DFT-PBE predicts that InGaAl2O6 (R3) (+0.8% biaxial strain in the (0001) plane) has a lattice constant a of 5.110 Å, a lattice constant c of 13.43 Å, a density of 5.489 g/cm³, a mean distance to the nearest neighbour of 1.935 Å, a shortest distance from O to its first shell of neighbours of 1.896 Å and a longest distance from O to its first shell of neighbours of 2.104 Å.

DFT-PBEsol predicts that NiO6Zn5 (P3m1, No. 156) (+2% biaxial strain in the (0001) plane) has a lattice constant a of 3.290 Å, a lattice constant c of 15.22 Å, a density of 5.605 g/cm³, a mean distance to the nearest neighbour of 1.973 Å, a shortest distance from Zn to its first shell of neighbours of 1.980 Å and a longest distance from Zn to its first shell of neighbours of 2.005 Å.